According to r²SCAN+rVV10, Mo(C6H6)2 adsorbed on a full inhibitor layer of acetylacetone (enol) (bound by Hacac → C5H7O2* + ½ H2; 2.7 per nm²) on clean tungsten (110) surface (1.48 nm² surface unit cell) has a shortest distance from the molecule's C to an inhibitor's H of 2.58 Å, a z(Mo, precursor) − z(top heavy atom, undisturbed layer) of 3.4 Å and a net charge of the adsorbed molecule by Bader charge analysis of 0.13 e.

According to r²SCAN+rVV10, (benzene)(1,3-cyclohexadiene)ruthenium adsorbed on a full inhibitor layer of (dimethylamino)trimethylsilane (bound by SiMe3(NMe2) + H* → SiC3H9* + C2H7N; 2.8 per nm²), less one molecule per cell, on amorphous SiO2 with 4.1 OH/nm² (1.45 nm² surface unit cell) (remark: one patch of a glass that a learned potential made; the slab has a lower form) has a shortest distance from the molecule's C to an inhibitor's H of 2.61 Å, a z(Ru, precursor) − z(top heavy atom, undisturbed layer) of 0.7 Å and a net charge of the adsorbed molecule by Bader charge analysis of 0.01 e.